Computed values

PBEsol run on S3Sc6Se2 (C2/m, No. 12) finished: B0 = 88 GPa
a hydrogen-like model (on r²SCAN+rVV10's band mass) run on CdCu2GeSe2Te2 (C2, No. 5), Ag_i (remark: a hydrogen-like estimate) finished: depth of the donor charge transition level from the CBM = 0.01 eV, depth of the defect's deepest level from the nearer band edge = 0.01 eV